Within PBEsol ΔSCF on HSE06 geometries, an As atom (bonded to 1 Ga at 2.48 Å, 1 As at 2.48 Å and 1 In at 2.63 Å; 1.4 Å from the defect's centre; 1.0 Å into the In0.5Ga0.5As from the interface) at an As dangling bond (backed by one As, one Ga and one In) with added F (charge -2; at the interface) in a stack of As-terminated In0.5Ga0.5As(001) capped with Al2O3 (remark: atoms' shifts narrowly missed their lab check; one small model of the interface; the alloy is an ordered stand-in; the passivant doesn't stay bonded at the defect; the defect has rebonded away from its first site) is found to have a core-level As 3d binding-energy shift (relative to the mean line inside the In0.5Ga0.5As without the defect) of -0.43 eV, an initial-state part of the As 3d shift (relative to the mean line inside the In0.5Ga0.5As without the defect) of -0.41 eV and a final-state (screening) part of the As 3d shift (relative to the mean line inside the In0.5Ga0.5As without the defect) of -0.02 eV.

the first intermediate in the aqueous oxidation of the Ge-Si bond of Ge(SiH3)2(OH)-SiH3 (a cluster model of SiGe) by H2O2 with F⁻ (3 further explicit waters, etchant at 1 mol/L, its parts already together, multistep oxidation; at this point: with the bond whole) was studied in B3LYP-D4/C-PCM, where its Ge-Si distance (bond to the leaving group) equals 2.690 Å.

Within r2SCAN meta-GGA, an O atom (bonded to 4 Zn; 3.36 Å from the defect) at an O vacancy with one H 4.0 Å away (charge -1; as H on metal; the missing O was bonded to 4 Zn; the metals nearest to the vacant site are In at 1.9 Å, Zn at 2.0 Å, Zn at 2.0 Å, Zn at 2.0 Å and In at 3.2 Å) in amorphous InZnO_x (In/Zn = 1/5) (remark: such values missed their lab check; a learned potential made the glass; it may ionize in a larger cell; metals trap two of the electrons, and in HSE06 such forms are almost never as stable as charge +1) is found to have a quadrupole coupling C_Q of ¹⁷O of -2.07 MHz and a field-gradient asymmetry η of 0.69.

Within r2SCAN on r2SCAN+rVV10 geometries, a surface O atom (bonded to 2 Zr, and to Ti of the adsorbate; 0.9 Å below the adsorbate-free surface's top heavy atom; one of 2 alike) beside the adsorbed product of the step O-H* + Ti(OiPr)4 → O-Ti(OiPr)3* + iPrOH on hydroxylated (001) face of monoclinic-phase ZrO2 bearing 7.5 bridging OH groups per square nanometer (coverage 0.93 per nm²) (remark: the product may have lower forms) is found to have a Bader charge of O (ground state) of -1.28 e, a Bader charge of O (with the core hole, counting its charge) of -0.80 e and a range of the initial-state O 1s shifts over the like atoms (highest less lowest) of 0.22 eV.

Within GGA-PBEsol, polar Pca2₁ HfO2 containing Y on 6.25% of cation sites together with compensating O-site vacancies on 1.56% of O sites ((001) film at +2% biaxial strain, one quasi-random Hf30Y2O63 cell, uniform polarization reversal with the polar and spacer layers swapping roles) (remark: the same calculation in r2SCAN+rVV10 missed its lab check; probably an upper bound; real films switch at far lower fields) is found to have an intrinsic coercive field from the path's steepest slope (forward) of 23.7 MV/cm and an intrinsic coercive field from the path's steepest slope (backward) of 33.8 MV/cm.

An O atom (bonded to 2 Ga and 1 Zn; 1.70 Å from the defect) at interstitial H (charge +1; as a hydroxyl; nearest metals Ga at 2.6 Å, Ga at 2.6 Å, In at 2.7 Å, Zn at 2.8 Å and Ga at 2.8 Å) in amorphous In-Ga-Zn-O (In:Ga:Zn = 2:3:1) was studied in HSE06 on r2SCAN geometries (remark: such values missed their lab check; a learned potential made the glass; includes a lasting rearrangement of the glass), where its quadrupole coupling C_Q of ¹⁷O equals 3.88 MHz.

Within r2SCAN meta-GGA, an In atom (bonded to 6 O at 2.09 to 2.40 Å) in amorphous InZnO_x (In/Zn = 5/1) (defect-free, quenched sample 5) (remark: such values missed their lab check, which had only other elements; a learned potential made the glass) is found to have a quadrupole coupling C_Q of ¹¹⁵In of -212 MHz and a field-gradient asymmetry η of 0.54.

AlH(CH3) on PF3-covered, Al-terminated RuAl(100) (PF3 coverage 1.9 nm⁻²) (1.07 nm² cell) was studied in optB88-vdW//rev-vdW-DF2 (remark: the same calculation in rev-vdW-DF2 missed its lab check on clean surfaces), where its formation energy (against Al(s) and CH4(g)) equals -0.33 eV and its change in adsorption energy from the clean surface (positive if weaker) equals -0.38 eV.

A C atom (bonded to 2 H, N and C) of intact adsorbed HNEtMe on (2×2) phase of fcc-site O on Ir(111) at 1/4 ML coverage (coverage 0.98 per nm²) was studied in r2SCAN on r2SCAN+rVV10 geometries, where its Bader charge of C (ground state) equals 0.27 e, its Bader charge of C (with the core hole, counting its charge) equals -0.79 e and its adsorbate's gain of Bader electrons with the core hole (which overstates the charge transfer) equals 0.35.

Within LAK on r2SCAN geometries, MgZnO2 (Pmc21) with Zr on 3.12% of the Mg sites (6.6×10²⁰ cm⁻³) (ordered alloy, periodic array of neutral dopants, at the undoped r2SCAN lattice, no spin-orbit coupling) (remark: not checked against measurements) is found to have a mean energy of the lowest Zr d level in the conduction band (above the valence band edge) of 4.74 eV, a bottom of the lowest Zr d level in the conduction band (above the valence band edge) of 4.67 eV, a top of the lowest Zr d level in the conduction band (above the valence band edge) of 4.82 eV, a filling of the lowest Zr d level in the conduction band of 0.0 % and a share on Zr of the lowest Zr d level in the conduction band of 65 %.

Within rev-vdW-DF2, the reaction Ni(Me-amd)2* + H* → Ni(Me-amd)* + HMe-amd* on Ni/Si-terminated NiSi(111) precovered with 2.6 H per nm² (1.54 nm² cell, HMe-amd: N,N'-dimethylacetamidine, Me-amd: N,N'-dimethylacetamidinate) (remark: this method missed its lab check on clean surfaces' barriers; the clean surface's cell may differ in width) is found to have an energy of the transition state less that on the clean surface, both relative to the gas of 0.23 eV.

A Zn atom (bonded to 3 O; 3.99 Å from the defect) at an O vacancy with one H 2.6 Å away (charge -1; as H on metal; the missing O was bonded to 2 In and 1 Zn; the metals nearest to the vacant site are Zn at 1.7 Å, In at 1.7 Å, In at 1.9 Å, In at 3.2 Å and Zn at 3.7 Å) in amorphous InZnO_x (In/Zn = 1/2) was studied in HSE06 on r2SCAN geometries (remark: such values missed their lab check; a learned potential made the glass; metals trap two of the electrons, and in HSE06 such forms are almost never as stable as charge +1), where its quadrupole coupling C_Q of ⁶⁷Zn equals 49.5 MHz.

interstitial H near the HfSiO4/Si(001) interface (0.1 Å into the amorphous HfSiO4 from interface 2, the lower (001) face of Si against HfSiO4, bonded to 2 Si at charge +1, bonded to 1 Si at charge -1, Fermi level at the VBM of Si, against H2 molecules) was studied in r2SCAN meta-GGA (remark: one site in one model; not checked against measurements), where its formation energy (charge +1) equals 0.42 eV, its formation energy (charge 0) equals 0.91 eV and its formation energy (charge -1) equals 1.37 eV.

Within G0W0@ωB97X-D3(BJ)//ωB97X-D3(BJ), gaseous NbCl5(NMe3) (name: pentachloro(trimethylamine)niobium) (remark: not checked against measurements) is found to have a binding energy of occupied level 13 (counted from the highest, with levels of like energy grouped) of 16.8 eV, a binding energy of occupied level 14 (counted from the highest, with levels of like energy grouped) of 17.4 eV, a binding energy of occupied level 15 (counted from the highest, with levels of like energy grouped) of 20.8 eV, a binding energy of occupied level 16 (counted from the highest, with levels of like energy grouped) of 23.7 eV, a binding energy of occupied level 17 (counted from the highest, with levels of like energy grouped) of 24.5 eV and a binding energy of occupied level 18 (counted from the highest, with levels of like energy grouped) of 25.0 eV.

SiC (carborundum) (F-43m, No. 216) (in uniaxial strain normal to (100), lateral lattice held) was studied in RPBE (remark: not checked against measurements; in r2SCAN an instability sets in before the peak), where its ideal strength in uniaxial strain (first peak of the true stress) equals 83.3 GPa and its engineering tensile strain at the peak stress equals 33 %.

one Br atom on free-standing monolayer h-BN with a four-atom hole (one N and its three neighbours) whose 6 rim atoms each carry one H was studied in transition-state theory on RPBE-D3(0) on r2SCAN+rVV10 geometries (remark: not checked against measurements; the atom probably desorbs more easily than it passes; rough, by a factor of ten or more; no tunnelling), where its log10 of the rate of crossing the barrier through the sheet in s⁻¹ (from where it lands, 25 °C) equals -18.7 and its log10 of the rate of crossing the barrier through the sheet in s⁻¹ (from where it lands, 400 °C) equals -2.0.